CaSc$_2$Pd$_2$ in P4/mbm, (100) surface plane, 7.8 Å film / HISS (remark: doubtful: it includes the strain energy of another functional's geometry) / surface energy: 1.12 J/m²
ZrTa2C in Cmmm, (100) surface, 9.6 Å film / DFT-PBEsol / surface energy: 2.39 J/m²
PdAuSn$_4$ in P4/mmm, Cd dopant on a Sn site, 25% Cd / HISS+SOC / density of states within about 0.4 eV of the Fermi level: 0.292 states/eV per atom
Pb$_3$S$_2$I$_2$ in C2/m, (110) surface plane, 12.3 Å film / r²SCAN+SOC / electron affinity: 3.78 eV
V$_6$CrMo$_3$Al$_2$ in I4mm / DFT-PBEsol / bulk modulus: 197 GPa
polonium(IV) oxide (PoO$_2$) in Fm-3m, Bi dopant on a Po site, 1 in 16 / DFT-r2SCAN / net spin moment of the cell: 1 μB / largest spin moment on one atom: 0.154 μB
In$_3$AlAs$_2$Sb$_2$ in Cm, Se dopant on a Sb site (site 1 of 4), 1 in 8 / rev-vdW-DF2 (remark: doubtful: it includes the strain energy of another functional's geometry) / substitution energy: -0.59 eV
Zn$_8$Te$_3$Se$_5$ in Cm / PBEsol+D3 (remark: doubtful: it includes the strain energy of another functional's geometry) / formation energy: -0.40 eV per atom